Calculated properties

Task: estimate the r2SCAN+rVV10 result for cubic KCl(100) deposited on tetragonal Sr2TiO4(001).
Answer: work of separation (WoS) 0.297 J m-2, minimum distance across the interface d_min 2.75 Å and interfacial dipole shift 0.0321 eV

Task: estimate the r2SCAN+rVV10 result for cubic ZnS(110) deposited on tetragonal CuInS2(110).
Answer: work of separation (WoS) 1.27 J m-2, minimum distance across the interface d_min 2.29 Å and interfacial dipole shift -0.0327 eV

Q: What does r2SCAN+rVV10 give for I41/amd ZrSiO4(100) on I41/a HfGeO4(112)?
A: The work of separation (WoS) is 2.40 J m-2, the minimum distance across the interface d_min is 1.78 Å and the interfacial dipole shift is -0.268 eV.

Task: estimate the r2SCAN+rVV10 result for cubic Li2S(111) deposited on cubic GaP(111)B, lattice match 2.
Answer: work of separation (WoS) 0.879 J m-2, minimum distance across the interface d_min 2.35 Å and interfacial dipole shift -2.52 eV